K3PtO2 (space group Pnnm)
functional: r2SCAN
mean atomic spin moment of platinum including its induced spin density: 1 μ_B

K4CoP2S8 (space group P-1)
functional: r²SCAN+rVV10
mean atomic spin moment of cobalt including its induced spin density: 1 μ_B

W2Cr3Si (space group R-3m)
functional: r2SCAN
mean atomic spin moment of chromium including its induced spin density: 0.49 μ_B

MgPdF4 (space group Cmmm)
functional: r2SCAN
mean atomic spin moment of palladium including its induced spin density: 2 μ_B

KSrVCl6 (space group P-31c)
functional: r²SCAN+U+rVV10
mean atomic spin moment of vanadium including its induced spin density: 2 μ_B

Na5VCl8 (space group Cmmm)
functional: r²SCAN+U+rVV10
mean atomic spin moment of vanadium including its induced spin density: 2 μ_B

RbAgMnSe2 (space group Cmme)
functional: r2SCAN
mean atomic spin moment of manganese including its induced spin density: 4.8 μ_B

MoFeAl2 (space group P4/mmm)
functional: r2SCAN
remark: With all its spins parallel, the crystal lies 38 meV per spin above this order in r2SCAN, which is far more than in the model. So its spins don't follow the model, and none of these values can be relied on
mean atomic spin moment of iron including its induced spin density: 2.32 μ_B

C4H6BCrF5N2 (space group C2/c)
functional: r²SCAN+rVV10
mean atomic spin moment of chromium including its induced spin density: 4 μ_B

BaSr7Mn2Ti6O24 (space group Amm2)
functional: r2SCAN
mean atomic spin moment of manganese including its induced spin density: 2.96 μ_B

WO(AsO4) (space group C2/c)
functional: r²SCAN+U
remark: Some of its fitted couplings may be false, so none of these values can be relied on
mean atomic spin moment of tungsten including its induced spin density: 1 μ_B

Ag2ZnMnO4 (space group P2/m)
functional: r²SCAN+U
mean atomic spin moment of manganese including its induced spin density: 3 μ_B

La2CuTi3O10 (space group I-4m2)
functional: r²SCAN+U
mean atomic spin moment of copper including its induced spin density: 1 μ_B

Ca2MnO3(PO4) (space group Cm)
functional: r²SCAN+U
mean atomic spin moment of manganese including its induced spin density: 2 μ_B

Eu2IrGa3 (space group P6_3/mmc)
functional: r²SCAN+U
mean atomic spin moment of europium including its induced spin density: 7.13 μ_B

Li4BiMnO6 (space group C2)
functional: r²SCAN+U
mean atomic spin moment of manganese including its induced spin density: 4 μ_B

V2GeN (space group R-3m)
functional: r2SCAN
mean atomic spin moment of vanadium including its induced spin density: 1.51 μ_B

LiGaV4O8 (space group I-4)
functional: r2SCAN
mean atomic spin moment of vanadium including its induced spin density: 1.85 μ_B

BaCuCrS3 (space group Cmcm)
functional: r2SCAN
mean atomic spin moment of chromium including its induced spin density: 3 μ_B

C2H7GdO8S (space group P-1)
functional: r²SCAN+rVV10
mean atomic spin moment of gadolinium including its induced spin density: 7 μ_B

Na2GdYO4 (space group I-4m2)
functional: r2SCAN
mean atomic spin moment of gadolinium including its induced spin density: 7 μ_B

SnTcF6 (space group R-3)
functional: r2SCAN
mean atomic spin moment of technetium including its induced spin density: 3 μ_B

C22H32MnN12O10 (space group P-1)
functional: r²SCAN+rVV10
mean atomic spin moment of manganese including its induced spin density: 5 μ_B

ScVAl (space group Imma)
functional: r2SCAN
mean atomic spin moment of vanadium including its induced spin density: 2.64 μ_B

HfTaMoO6 (space group P-31c)
functional: r²SCAN+U
mean atomic spin moment of molybdenum including its induced spin density: 3 μ_B

BeMnSi2O6 (space group C2/c)
functional: r²SCAN+U
mean atomic spin moment of manganese including its induced spin density: 5 μ_B

FeCrF6 (space group R-3)
functional: r²SCAN+U
mean atomic spin moment of iron including its induced spin density: 5 μ_B
mean atomic spin moment of chromium including its induced spin density: 3 μ_B

LuCr4Al8 (space group I4/mmm)
functional: r2SCAN
mean atomic spin moment of chromium including its induced spin density: 2.92 μ_B

BaCu(CO3)2 (space group P-1)
functional: r²SCAN+U
mean atomic spin moment of copper including its induced spin density: 1 μ_B

CaIrF6 (space group C2/m)
functional: r2SCAN
mean atomic spin moment of iridium including its induced spin density: 1 μ_B

manganous sulfite (space group R-3)
functional: r²SCAN+U
mean atomic spin moment of manganese including its induced spin density: 5 μ_B

Rb2MnSnS4 (space group I-4)
functional: r²SCAN+rVV10
mean atomic spin moment of manganese including its induced spin density: 5 μ_B